Computed values

InAl3AsSb3 [#8], ε_biax = +3% in the (001) plane by hybrid DFT (HSE06) (remark: without LO-TO splitting) => highest-frequency Γ mode without LO–TO splitting 325 1/cm
YCd2AsO6 [R3] by DFT (PBEsol) => enthalpy of formation -1.8 eV atom⁻¹